## FeSi-type PdAl, Li-for-Pd substitution, 1 in every 16 substituted
PET-OMat-S (machine-learned potential) results
ΔE$_{sub}$: 1.35 eV

## GaAl$_2$N$_2$P in No. 156, Pb-for-Al substitution (site 3 of 4), 1 in every 16 substituted
DFT-HSE06 results
ΔE$_{sub}$: 3.96 eV

## MgYCu$_2$ in No. 225, Ti-for-Y substitution, 1 in every 8 substituted
PET-OMat-S (machine-learned potential) results
ΔE$_{sub}$: 0.36 eV

## Li2NbO3 in C2/m, In substituting for Nb, 1 in 6
DFT-HSE06 results
ΔE$_{sub}$: 2.97 eV

## Ba3Sr3AgZn2 in P31m, Hg substituting for Zn, 1 in 6
MS1 results
ΔE$_{sub}$: -1.11 eV

## RuAl$_2$ in No. 139, Cd-for-Al substitution, 1 in every 32 substituted
rMS-RPBEl results
ΔE$_{sub}$: 2.06 eV

## Ge3SiC in Cm, N substituting for C (next to 3 Ge and 1 Si), 1 in 6
DFT-PBEsol results
ΔE$_{sub}$: -0.58 eV

## SrPt$_3$P in No. 12, La-for-Sr substitution, 1 in every 6 substituted
DFT-r2SCAN results
remark: doubtful: the cells may differ in a second way, such as a distortion that only some of them made, so their differences needn't come from the stated change
ΔE$_{sub}$: -1.19 eV

## MgHg$_2$STe$_2$ in No. 8, P-for-Te substitution (next to 3 Hg and 1 Mg), 1 in every 12 substituted
DFT-PBEsol results
ΔE$_{sub}$: 1.17 eV

## ScCu4In in F-43m, Zn substituting for Cu, 1 in 16
DFT-r2SCAN results
ΔE$_{sub}$: 0.18 eV

## AgZrPO$_5$ in No. 15, As-for-P substitution, 1 in every 4 substituted
rSCAN results
remark: doubtful: it includes the strain energy of another functional's geometry
ΔE$_{sub}$: 4.08 eV

## Co$_3$GaAl$_2$ in No. 123, Cu-for-Ga substitution, 1 in every 4 substituted
DFT-r2SCAN results
ΔE$_{sub}$: 0.86 eV

## Pd$_6$AgSb in No. 123, Li-for-Ag substitution, 1 in every 4 substituted
DFT-r2SCAN results
ΔE$_{sub}$: -0.79 eV

## AgBC4N4 in P-43m, Cr substituting for B, 1 in 4
WC results
remark: doubtful: it includes the strain energy of another functional's geometry
ΔE$_{sub}$: 3.63 eV

## W$_4$S$_7$Te in No. 6, Cl-for-S substitution (site 7 of 7), 1 in every 28 substituted
r2SCAN+D3(BJ) results
ΔE$_{sub}$: 1.36 eV

## Pd5SnGe in P4/mmm, Cd substituting for Sn, 1 in 4
DFT-r2SCAN results
ΔE$_{sub}$: 0.58 eV